bare iridium (111) substrate, band of the antisymmetric Mo-O stretch of O bonded to Ir and Mo (one mode per cell) at the reacting site before the step MoO2Cl* → MoO2* + Cl* (earlier: MoO2Cl2 dissociates at its bond to Cl), 1.0 nm² supercell; PBEsol; average length of the bonds undergoing the stretching vibration: 1.774 Å
ligand-exchange pathway from SiH3I + BH3 to SiH4 + BH2I in the gas phase; r2SCAN-D4//ωB97X-D3(BJ) (remark: not checked against measurements); ΔH‡(298 K) relative to separated reactants on the singlet surface: 25.4 kJ mol⁻¹
amorphous InGaZnO_x (In/Ga/Zn molar ratio 4/1/1), In atom (with a share of the trapped electrons; neighbours O at 2.06, 2.21, 2.25 and 2.29 Å; nearest metal In at 2.87 Å; 1.88 Å from the defect) at an O vacancy (charge 0; the missing O was bonded to 3 In and 1 Zn; nearest metals In at 1.9 Å, In at 2.2 Å, Zn at 2.5 Å, In at 2.6 Å and Ga at 3.2 Å); LAK ΔSCF on r2SCAN geometries (remark: not checked against measurements; a learned potential made the glass); In 3d chemical shift in binding energy, referenced to the average of all In sites in the defect-free film: -0.61 eV
B–O scission by aqueous F⁻ in borosilicate glass modeled as the B(OH)2–OSi(OH)3 cluster, 1 M etchant, 2 more waters treated explicitly, associative channel; PBE0-D3(BJ)/SMD//B3LYP-D4 (remark: this method missed its lab check); Gibbs energy of activation at 25 °C taken as the largest increase from the reactants or any preceding minimum: 74.5 kJ mol⁻¹; log10 of the per-bond transition state theory rate in s⁻¹ at 25 °C in 1 M etchant: -0.3
clean Ge(100)-p(2×2) with buckled dimers, surface Ge atom (bonded to 3 Ge, and to Cl of the adsorbate; 0.5 Å below the adsorbate-free surface's top heavy atom) beside the adsorbed product of the step SiCl3* → SiCl2* + Cl* (earlier: Si2Cl6 dissociates at its bond to SiCl3; SiCl3 = trichlorosilyl), areal coverage of 0.78 per square nanometer; PBEsol ΔSCF on r2SCAN+rVV10 geometries (remark: its lab check passed, but had no case like this; a 3p hole stands in for the 3d one; the product may have lower forms); Ge 3d5/2 binding energy (referenced to the vacuum level of the adsorbate-free surface, calibrated to one measured line): 34.24 eV; Ge 3d5/2 binding energy shift relative to the substrate peak: 0.42 eV
non-crystalline Ga-Zn oxide of metal composition Ga:Zn = 5:1, O atom (bonded to 3 Ga; 3.35 Å from the defect) at an O vacancy holding one H (charge +1; as H on metal; the missing O was bonded to 2 Ga and 1 Zn; nearest metals Ga at 2.0 Å, Ga at 2.0 Å, Zn at 2.6 Å, Ga at 3.1 Å and Ga at 3.3 Å); r2SCAN (remark: such values missed their lab check; a learned potential made the glass); C_Q(¹⁷O): 5.04 MHz; quadrupole asymmetry parameter η: 0.81
Zn2SnO4 (zinc tin oxide) (P4122), Al_Sn; HSE06 (remark: the host's gap may be too narrow; not checked against measurements); transition level ε(−1/+1) measured from the VBM: 1.02 eV; transition level ε(−1/+1) measured down from the CBM: 2.29 eV
aqueous cleavage of the Si-N bond of Si(OSiH3)3-NHSiH3 (a cluster model of silicon oxynitride) by HO2⁻ (keeping its O-O bond), 1 M etchant, 3 more waters treated explicitly, associative channel; ωB97M-V/C-PCM//B3LYP-D4 (remark: this method missed its lab check; ωB97M-V's Si-N barriers are far below those from measured etch rates); Gibbs energy of activation at 25 °C taken as the largest increase from the reactants or any preceding minimum: 32.6 kJ mol⁻¹; log10 of the per-bond transition state theory rate in s⁻¹ at 25 °C in 1 M etchant: 7.1
SnSSe/ZrS2 heterobilayer (SnSSe on top, ordered S-Sn-Se from the bottom) under interlayer sliding from AbC AbC to AbC BcA stacking, stacking notation starts at the bottom, capitals mark anions, common in-plane lattice imposed on the layers; HSE06-D3(BJ) on r2SCAN+rVV10 geometries (remark: not checked against measurements); change in the electrostatic potential step (top vacuum minus bottom vacuum): -5.5 mV; reversible 2D polarisation P_⊥ (half the absolute change in perpendicular dipole moment per unit area): 0.024 pC/m
HfO2(001) (monoclinic, hydroxylated, 7.6 bridging OH/nm²), band of the antisymmetric Hf-O stretch of O bonded to three Hf (the 3rd highest in wavenumber of 3 such; one mode per cell) at the reacting site before the step O-H* + (O)2HfCl2* → (O)3HfCl* + HCl (earlier: HfCl4 binds at O-H and loses Cl as HCl, then the grafted group loses Cl as HCl to another O-H; one surface proton had also moved), 1.1 nm² supercell; rev-vdW-DF2 (remark: not checked against measurements; less sure, as it couples to atoms that were held); IR band intensity per simulation cell (electric field along the surface normal): 0.3 km/mol
amorphous In-Ga oxide (In:Ga = 1:1), O atom (bonded to 2 In and 1 Ga; to 1 In and 2 Ga without the defect; 1.81 Å from the defect) at an O vacancy with one H 3.7 Å away (charge -1; as H on metal; the missing O was bonded to 1 In and 2 Ga; the metals nearest to the vacant site are In at 1.5 Å, In at 2.0 Å, In at 2.4 Å, In at 3.3 Å and Ga at 3.3 Å); r2SCAN (remark: such values missed their lab check; a learned potential made the glass; it may ionize in a larger cell; metals trap two of the electrons, and in HSE06 such forms are almost never as stable as charge +1); C_Q(¹⁷O): 5.25 MHz; quadrupole asymmetry parameter η: 0.40
Mg-alloyed rock-salt BaO containing 2 Mg in place of Ba per 16 formula units, monoclinic Cm, one special quasirandom structure, stress-free, pseudocubic axes a ≤ b ≤ c; LDA (remark: not checked against measurements); cell parameter a: 5.368 Å; lattice parameter b: 5.368 Å; lattice parameter c: 5.392 Å; V_f.u.: 38.83 Å^3; maximum deviation of the cell angles from 90°: 0.9 deg
O absorbed interstitially just under the (0001) surface of Ru, O adlayer at 10.5 at./nm² (6 at./cell), most weakly held atom buried at its energetically preferred site no more than 2.15 Å down, rest of the layer still on the surface; rev-vdW-DF2; vibrational wavenumber of O in the frozen host (lowest of its three modes): 534 cm⁻¹; median of the three oxygen vibration frequencies in the rigid-lattice approximation: 551 cm⁻¹; vibrational wavenumber of O in the frozen host (highest of its three modes): 688 cm⁻¹
diamond cubic Si, (Mn_i + Au_Si) complex, charge 0, spin 2, about Cs symmetry, nucleus: Si with 4 Si at 2.32 to 2.43 Å and 1 Mn at 2.50 Å, 2.5 Å from the atom with the most spin; r2SCAN on HSE06 geometries (remark: sensitive to the k-mesh); net spin within the atom's Voronoi cell: 0.072 electrons
NH2/NH-terminated β-Si3N4(0001) (6.0 and 6.0 nm⁻², respectively), etch step F2(g) → 2 F (near the surface, with no covalent bond to it), with none of the surface's bonds parted, where those two aren't free atoms, but lie 2.0 Å apart as the molecule's anion (the first reaction of F2 near the Si-N back bond of (*N)2SiF2; once the site has reacted with 1 HF; the site also has a dative bond to *NH2), surface unit cell of 1.50 nm²; r2SCAN+rVV10 (remark: this method missed its lab check on barriers; another bond may react more easily; no saddle was found); activation barrier relative to the initial state: 0.00 eV
an N dangling bond (backed by three Ga) with Se in place of the N near the interface of SiO2 on the polar faces of GaN, 1.0 Å into the GaN from interface 2, the N face, (000-1), of GaN against SiO2; TASK (remark: one site in one model; one charge is only metastable; includes a wider rearrangement of the stack; its depth differs with its charge; the same calculation in HSE06 missed its lab check); ε(+2/+1) − E_VBM, GaN: -0.25 eV; ε(+2/0) − E_VBM, GaN: -0.25 eV
bixbyite In2O3, (Zn_In + Al_In) complex, charge 0, spin 1/2, on the In site with 6 O at a mean 2.18 Å and the In site with 6 O at a mean 2.19 Å, about C1 symmetry, nucleus: O with 1 Al at 1.99 Å and 2 In at 2.24 to 2.35 Å, with the most spin; HSE06 (remark: a lower, rearranged state exists); ¹⁷O HFC principal value A_ii (lowest in magnitude): 71.3 MHz; ¹⁷O HFC principal value A_ii (second largest in magnitude): 72.3 MHz; oxygen-17 hyperfine interaction tensor eigenvalue farthest from zero: -291 MHz; core correction A_1c to the ¹⁷O Fermi-contact hyperfine coupling: 105 MHz
hydroxylated α-Al2O3(1-102) (terminal OH: 4.1 per nm², bridging OH: 4.1 per nm²), ordered monolayer of the silanetriol C4H12O3Si (O-H* + R-Si(OH)3 → O-Si(OH)2R* + H2O, R = butyl), surface density 4.11 molecules per nm², 1 in each cell; optB88-vdW on rev-vdW-DF2 geometries (remark: this kind of calculation missed its lab check; such changes were mostly too negative; the silanes aren't cross-linked); coating-induced vacuum level shift without band bending: -0.03 eV
O vacancy near an interface of the ZrO2/SiO2/Si(001) stack, a-ZrO2, 4.7 Å from interface 3 = 2nd SiO2/ZrO2 interface, 3×Zr coordination; HISS (remark: one site in one model; not converged with the cell's size; the same calculation in HSE06 missed its lab check); U_eff (q = 0): 0.87 eV
bare, unpassivated (110) In0.5Ga0.5As, C atom (bonded to O, and to Ga of the surface) of intact adsorbed CO, areal coverage of 0.69 per square nanometer; HSE06 ΔSCF on r2SCAN+rVV10 geometries (remark: its lab check passed, but had no case like this; the alloy is an ordered stand-in; less sure, as electrons probably drifted into a level that the hole pulls down); C 1s binding energy (referenced to the vacuum level of the adsorbate-free surface, calibrated to one measured line): 292.76 eV
diffusive transport of gold along the Cu(111)/TiN(111) coincidence interface (TiN terminated by Ti), coincidence-site match of 4:3 surface cells, θ = 30°, TiN strain -2.4%, -2.4%; RPBE (remark: the same calculation in r2SCAN missed its lab check; an idealized interface); excess energy of Au on a substitutional site over the most favorable Au configuration there: 0.00 eV; energy of the Au_Cu–V_Cu pair relative to the most stable Au state there: 0.70 eV; excess energy of interstitial or interstitialcy Au over the most favorable Au state there: 0.75 eV
rutile SnO2 (P42/mnm), Co_Sn, charge +1, spin 1, about C2v symmetry, nucleus: O with 1 Co at 1.99 Å and 2 Sn at 2.28 Å, 1.99 Å from the atom with the most spin; r2SCAN on HSE06 geometries (remark: the ground state is unsure; in a test radical the isotropic part was over 25% off the all-electron value); ¹⁷O isotropic hyperfine coupling constant: -37.3 MHz; ¹⁷O anisotropic hfi parameter (A∥ − a)/2: -47.3 MHz
bare hexagonal La2O3(0001), ordered monolayer of the amine C4H11N (R-NH2 → RNH2*, R = butyl); rev-vdW-DF2 (remark: not checked against measurements; a small difference, which magnifies errors); energy change per molecule added on taking the packing density from 2.99 to 3.74 per nm² (negative if energy is released): -0.9 eV; energy change per molecule added on taking the packing density from 3.74 to 4.99 per nm² (negative if energy is released): -0.2 eV
monoclinic-phase ZrO2(-111) without adsorbates, recoil ejection of O from the surface, 1.33 nm² cell at 0 K, topmost O with 2 O-Zr bonds to the surface, kick at 25° from the outward normal and a random open azimuth; r2SCAN molecular dynamics (remark: not checked against measurements); estimated outward translational energy of the desorbed O atom after a recoil of 13.18 eV: 0.15 eV; estimated outward translational energy of the desorbed O atom after a recoil of 13.91 eV: 0.73 eV; estimated outward translational energy of the desorbed O atom after a recoil of 14.89 eV: 1.55 eV
gas-phase dissociative electron attachment e⁻ + RhCp(vtms) → Rh(vtms) + Cp⁻, vtms: vinyltrimethylsilane; ωB97M-V//ωB97X-D3(BJ) (remark: not checked against measurements); E_th (thermochemical, 0 K): 1.70 eV
amorphous InGaZnO_x (In/Ga/Zn molar ratio 1/1/2), O atom (neighbours Ga at 1.81 Å (which has 4 O), Ga at 1.89 Å (4 O), Zn at 1.95 Å (4 O); 3.24 Å from the defect) at an O vacancy with one H 2.4 Å away (charge -1; as H on metal; the missing O was bonded to 1 In, 1 Ga and 2 Zn; the metals nearest to the vacant site are Zn at 1.5 Å, Zn at 1.6 Å, In at 2.0 Å, Ga at 3.0 Å and Ga at 3.6 Å); r2SCAN (remark: such values missed their lab check; a learned potential made the glass; it may ionize in a larger cell; metals trap two of the electrons, and in HSE06 such forms are almost never as stable as charge +1; includes a lasting rearrangement of the glass; the sign means little, as η is near 1); C_Q(¹⁷O): -4.47 MHz; quadrupole asymmetry parameter η: 0.98
4H-SiC (P63mc), Sc on Si's site next to interstitial F, 4H polytype, charge -2, Cs symmetry, local vibrational mode: the highest of 4, mostly of atoms other than the defect's F; HSE06 at r2SCAN's lattice; harmonic frequency: 1060 cm⁻¹
amorphous Ga2O3, O atom (neighbours Ga at 1.88 Å (which has 4 O), Ga at 1.93 Å (4 O), Ga at 1.94 Å (5 O); 2.36 Å from the defect) at an O vacancy (charge 0; the missing O was bonded to 3 Ga; nearest metals Ga at 1.5 Å, Ga at 1.6 Å, Ga at 2.1 Å, Ga at 3.2 Å and Ga at 3.4 Å); r2SCAN (remark: not checked against measurements; a learned potential made the glass; with the core hole its sign may differ); O 1s binding energy shift in the initial-state approximation, relative to the O mean in the pristine film: 0.44 eV; initial-state chemical shift of the O 1s XPS binding energy from the same atom's defect-free value: 0.78 eV
amorphous SiO2 surface with 4.1 OH groups per nm², band of the torsion of OH bonded to Si (one mode per cell) at the reacting site before the step O-H* + O-MoOCl3* → (O)2MoOCl2* + HCl (earlier: MoOCl4 binds at O-H and loses Cl as HCl), 1.5 nm² supercell; r2SCAN+rVV10 (remark: such values missed their lab check in r2SCAN+rVV10; one small patch, and a learned potential made the glass; less sure, as it couples to atoms that were held); harmonic vibrational frequency: 527 cm⁻¹; harmonic wavenumber ν̃ of the deuterated analogue (D instead of H): 393 cm⁻¹
the second transition state in the aqueous cleavage of the Si-Si bond of Si(SiH3)(OH)2-SiH3 (a cluster model of silicon) by water, 2 further explicit waters, in pure water, direct path with no adduct; at this point: H transfer; ωB97M-V/SMD//B3LYP-D4; IAO charge on the central Si atom: 1.54 e; leaving Si atom charge (IAO): -0.07 e
rhombohedral LaAlO3 (R-3c), Zr_La; r2SCAN with HSE06 band edges (remark: such peaks were too low in GaN; this method missed its lab check on levels); E_em (radiative h⁺ capture, initial charge 0): 3.32 eV
YAG (Y3Al5O12) (Ia-3d), Cr_i; r2SCAN with HSE06 band edges (remark: a lower state may be missing; less sure for a partly filled d or f shell; the host's gap may be too narrow); transition level ε(+1/+2) measured from the VBM: 4.52 eV; transition level ε(+1/+2) measured down from the CBM: 1.73 eV; transition level ε(0/+1) measured from the VBM: 6.05 eV; donor ionization energy (0/+1): 0.20 eV